Simulation summary

Bi13O20 (I23, #197) / r2SCAN / shear modulus: 33 GPa / elastic modulus (E): 83 GPa